Simulation summary

- amorphous oxide of In and Zn in the atomic ratio 2:1, O atom (neighbours In at 2.16 Å (which has 5 O), In at 2.16 Å (6 O), In at 2.22 Å (5 O), In at 2.41 Å (6 O); 2.7 Å from the defect) at interstitial H (charge -1; as H on metal; nearest metals In at 1.9 Å, In at 1.9 Å, In at 2.5 Å, In at 3.1 Å and In at 3.4 Å): HSE06 ΔSCF on r2SCAN geometries (remark: not checked against measurements; a learned potential made the glass; the structure isn't a minimum in HSE06; usually not the lowest form at this charge; includes a lasting rearrangement of the glass; without the cell's charged background, about 0.2 eV higher per unit of positive charge) EB(O 1s) − ⟨EB(O 1s, defect-free film)⟩ -0.50 eV
- amorphous Al2O3/amorphous InGaZnO4 heterostructure, O atom (bonded to 1 Ga at 1.90 Å, 1 Zn at 1.97 Å and 2 In at 2.15 to 2.25 Å; 3.2 Å from the defect's centre; 7.0 Å into the amorphous InGaZnO4 from the other interface) at an O vacancy with added 2 H (charge +2; 6.8 Å into the amorphous InGaZnO4 from the interface) in a stack: HSE06 ΔSCF (remark: atoms' shifts narrowly missed their lab check; one small model of the interface; includes a wider rearrangement of the stack; atoms move off their sites) O 1s chemical shift from the average binding energy in the bulk-like region of the amorphous InGaZnO4 in the absence of the defect 0.57 eV
- pristine (001) facet of C54-type TiSi2, O atom (bonded to C, and to Ti of the surface) of intact adsorbed Mo(CO)6, adsorbate coverage of 0.64 per nm²: RPBE ΔSCF on r2SCAN+rVV10 geometries (remark: not checked against measurements; the thin slab distorts; the surface is metastable, as it has a lower form; at best metastable, as a reacted form is lower) O 1s XPS chemical shift (work function of the adsorbate-free surface added) from O bound to C in gas-phase molybdenum hexacarbonyl -3.62 eV
- amorphous 2:3:1 indium-gallium-zinc oxide, O atom (of a hydroxyl; neighbours Zn at 2.02 Å (which has 4 O), In at 2.19 Å (6 O), In at 2.25 Å (6 O); H at 1.017 Å; 1.02 Å from the defect) at interstitial H (charge +1; as a hydroxyl; nearest metals Ga at 2.5 Å, In at 2.6 Å, Zn at 2.7 Å, In at 2.8 Å and Ga at 2.8 Å): HSE06 ΔSCF on r2SCAN geometries (remark: a learned potential made the glass; without the cell's charged background, about 0.2 eV higher per unit of positive charge) EB(O 1s) − ⟨EB(O 1s, defect-free film)⟩ 1.17 eV